| crystal | case | method | remark | result |
|---|---|---|---|---|
| a-WO₃ with 4.1 OH/nm² (W native oxide model) | reaction O-H* + MoCl5 → O-MoCl4* + HCl at a full inhibitor layer of acetic acid (bound by AcOH + OH* → C2H3O2* + H2O; 3.4 per nm²), less one molecule per cell,, 1.46 nm² cell, gas at 10 Pa | transition-state theory on rev-vdW-DF2//r2SCAN+rVV10 | not checked against measurements; an unconfirmed saddle; may be too low, as electrons probably enter the slab's coarsely sampled conduction band; one patch of a glass that a learned potential made; with estimated vibrations | common logarithm of the forward reaction rate coefficient (per second, from the adsorbed state) at 400 °C 2.5 |
| amorphous HfO₂ with an OH density of 6.7 nm⁻² and an adsorbed O-Ru(cymene)(chd·H)* left by O-H* + Ru(cymene)(chd) | reaction Ru(cymene)(chd·H)* + H2 → Ru(chd·H)(H2)* + cymene (with the co-reactant's H-H bond parted), 1.19 nm² cell, gas at 10 Pa | transition-state theory on optB88-vdW//r2SCAN+rVV10 | not checked against measurements; a lower path may exist; a structure isn't fully relaxed; crowded by its periodic images; one patch of a glass that a learned potential made; the saddle may be that of another motion; with estimated vibrations | common logarithm of the forward reaction rate coefficient (per second, from the adsorbed state) at 250 °C 0.0 |
| bare Rh(111) | reaction MoO2Cl2 → MoO2Cl* + Cl* at a full inhibitor layer of aniline (bound by aniline → C6H6N* + ½ H2; 3.0 per nm²), 0.99 nm² cell, gas at 10 Pa | transition-state theory on optB88-vdW//r2SCAN+rVV10 | not checked against measurements; its electronic state is in doubt; r2SCAN+rVV10's magnetism here may be an artefact; with estimated vibrations | common logarithm of the forward reaction rate coefficient (per second, from the adsorbed state) at 400 °C 6.9 |
| bare Ru(0001) surface | reaction [C6H5S]* + HfCp(NMe2)3 → NMe2* + [C6H5S]Hf(C5H5)(NMe2)2* (HfCp(NMe2)3 = (cyclopentadienyl)tris(dimethylamido)hafnium) at a full inhibitor layer of benzenethiol (bound by PhSH → C6H5S* + ½ H2; 1.9 per nm²), 1.57 nm² cell, gas at 10 Pa | transition-state theory on optB88-vdW//r2SCAN+rVV10 | not checked against measurements; an unconfirmed saddle; with estimated vibrations | common logarithm of the forward reaction rate coefficient (per second, from the adsorbed state) at 250 °C -11.5 |
| a-SiO₂ (4.1 OH/nm²) | reaction [C4H12NSi]* + Mo(MeCp)(CO)2(NO) → [C4H12NSi]Mo(MeCp)(CO)(NO)* + CO (Mo(MeCp)(CO)2(NO) = dicarbonyl(methylcyclopentadienyl)(nitrosyl)molybdenum) at a full inhibitor layer of bis(dimethylamino)dimethylsilane (bound by SiMe2(NMe2)2 + H* → SiC4H12N* + C2H7N; 2.1 per nm²), 1.45 nm² cell, gas at 10 Pa | transition-state theory on HSE06-D3(BJ)//r2SCAN+rVV10 | not checked against measurements; an unconfirmed saddle; one patch of a glass that a learned potential made; the slab has a lower form; with estimated vibrations | common logarithm of the forward reaction rate coefficient (per second, from the adsorbed state) at 250 °C -6.4 |
| bare W(110) surface | reaction MoOF4 → MoOF4* (between the inhibitors) at a full inhibitor layer of butanethiol (bound by BuSH → C4H9S* + ½ H2; 6.1 per nm²), less one molecule per cell,, 1.48 nm² cell, gas at 10 Pa | transition-state theory on optB88-vdW//r2SCAN+rVV10 | not checked against measurements; from a constrained structure, not a true saddle; the adsorbed precursor is ionized, so this holds only at about one per cell; the reference layer relaxed to a lower form; the top may be a constrained point on the way into the layer; with estimated vibrations | common logarithm of the forward reaction rate coefficient (per second, from the adsorbed state) at 400 °C 9.9 |
| TiN(111), with a full layer of O in the places of the next N, and H on one O in three, carrying the product of O-H* + CoCp2 → O-Co(C5H5)* + CpH | reaction Co(C5H5)* + H2 → CoH(C5H5)* + H* (with that H on an atom that held the fragment), 0.93 nm² cell, gas at 10 Pa | transition-state theory on rev-vdW-DF2//r2SCAN+rVV10 | not checked against measurements; the precursor's own reaction is doubtful; the reference surface isn't in its lowest form; with estimated vibrations | common logarithm of the forward reaction rate coefficient (per second, from the adsorbed state) at 250 °C 4.2 |
| hydroxyl-covered hexagonal La₂O₃(0001) (OH coverage 10.0 nm⁻²) | reaction Ru(tmm)(CO)3 → Ru(tmm)(CO)2* + CO (Ru(tmm)(CO)3 = tricarbonyl(trimethylenemethane)ruthenium) at a full inhibitor layer of aniline (bound by aniline + OH* → C6H6N* + H2O; 3.3 per nm²), 1.20 nm² cell, gas at 10 Pa | transition-state theory on ωB97M-V//r2SCAN+rVV10 | not checked against measurements; from a constrained structure, not a true saddle; the slab has a lower form; the surface has many forms, and lower ones may exist; with estimated vibrations | common logarithm of the forward reaction rate coefficient (per second, from the adsorbed state) at 250 °C -24.0 |
| Ge(100)-2×1:H, with a single H on every dimer atom | reaction Ge-H* + SiHCl3 → Ge-SiHCl2* + HCl, 1.28 nm² cell, gas at 10 Pa | transition-state theory on ωB97M-V//r2SCAN+rVV10 | r2SCAN+rVV10 missed its lab check on sticking probabilities; with estimated vibrations | common logarithm of the forward reaction rate coefficient (per second, from the adsorbed state) at 250 °C -6.1 |
| Si(100)-(2×1), with one H on each dimer atom | reaction Ru(acac)2(CO)2 → RuC12H14O6* (in which the surface's Si-Si bond parts; Ru(acac)2(CO)2 = bis(acetylacetonato)dicarbonylruthenium), 2.36 nm² cell, gas at 10 Pa | transition-state theory on ωB97M-V//r2SCAN+rVV10 | r2SCAN+rVV10 missed its lab check on sticking probabilities; with estimated vibrations | common logarithm of the forward reaction rate coefficient (per second, from the adsorbed state) at 250 °C -12.7 |
| OH-covered wurtzite CoO(0001) (5.7 bridging OH/nm²) as a model for the native oxide on Co | reaction HfCl4 → HfCl3* + Cl* at a full inhibitor layer of 3-hexyne (bound by hexyne + H* → C6H11*; 2.8 per nm²), 1.40 nm² cell, gas at 10 Pa | transition-state theory on optB88-vdW//r2SCAN+rVV10 | not checked against measurements; from a constrained structure, not a true saddle; the top may be a constrained point on the way into the layer; the top of the way in, as none of the reaction's own was located; this method nearly closes the oxide's gap; with estimated vibrations | common logarithm of the forward reaction rate coefficient (per second, from the adsorbed state) at 250 °C 6.3 |
| bare Cu(111) surface | reaction [C6H6N]* + TiBr4 → Br* + [C6H6N]TiBr3 at a full inhibitor layer of aniline (bound by aniline → C6H6N* + ½ H2; 5.4 per nm²), less one molecule per cell,, 1.48 nm² cell, gas at 10 Pa | transition-state theory on optB88-vdW//r2SCAN+rVV10 | not checked against measurements; a lower path may exist; from a constrained structure, not a true saddle; the top may be a constrained point on the way into the layer; with estimated vibrations | common logarithm of the forward reaction rate coefficient (per second, from the adsorbed state) at 400 °C 0.6; log10 of the reaction probability at 400 °C -12.8 |
| (0001)-oriented 4H-SiC whose topmost Si atoms each carry one chemisorbed H | reaction Si-H* + Hf(NEtMe)4 → Si-NEtMe* + HfH(NEtMe)3 (Hf(NEtMe)4 = tetrakis(ethylmethylamido)hafnium), 1.56 nm² cell, gas at 10 Pa | transition-state theory on HSE06-D3(BJ)//r2SCAN+rVV10 | r2SCAN+rVV10 missed its lab check on sticking probabilities; a lower path may exist; on the hexagonally stacked one of this polytype's two terraces; with estimated vibrations | common logarithm of the forward reaction rate coefficient (per second, from the adsorbed state) at 250 °C -14.3 |
| bare Pt(111) surface | reaction HfCl4 → HfCl3* + Cl* at a full inhibitor layer of butanethiol (bound by BuSH → C4H9S* + ½ H2; 5.4 per nm²), less one molecule per cell,, 1.67 nm² cell, gas at 10 Pa | transition-state theory on rev-vdW-DF2//r2SCAN+rVV10 | not checked against measurements; from a constrained structure, not a true saddle; the inhibitors move aside, over an unknown barrier; the top may be a constrained point on the way into the layer; with estimated vibrations | common logarithm of the forward reaction rate coefficient (per second, from the adsorbed state) at 250 °C 12.8; log10 of the reverse rate constant in s⁻¹ at 250 °C 10.1; log10 of forward reaction events per site per second at 250 °C, disregarding the reverse reaction 2.7 |
| a-Al₂O₃ (7.2 OH/nm²) | reaction O-[C4H11Si]* + MoO2Cl2 → O-MoOCl2(O[C4H11Si])* at a full inhibitor layer of butylsilane (bound by SiH3(nBu) + H* → SiC4H11* + H2; 2.7 per nm²), less one molecule per cell,, 1.11 nm² cell, gas at 10 Pa | transition-state theory on rev-vdW-DF2//r2SCAN+rVV10 | not checked against measurements; an unconfirmed saddle; one patch of a glass that a learned potential made; the slab has a lower form; the top may be a constrained point on the way into the layer; with estimated vibrations | common logarithm of the forward reaction rate coefficient (per second, from the adsorbed state) at 400 °C 7.7 |
| a-MoO₃ with 4.1 OH/nm² (Mo native oxide model) | reaction Ru(tmm)(CO)3 → Ru(tmm)(CO)2* + CO (Ru(tmm)(CO)3 = tricarbonyl(trimethylenemethane)ruthenium) at a full inhibitor layer of butanethiol (bound by BuSH + OH* → C4H9S* + H2O; 4.1 per nm²), 1.46 nm² cell, gas at 10 Pa | transition-state theory on optB88-vdW//r2SCAN+rVV10 | not checked against measurements; an unconfirmed saddle; one patch of a glass that a learned potential made; with estimated vibrations | common logarithm of the forward reaction rate coefficient (per second, from the adsorbed state) at 250 °C -11.6 |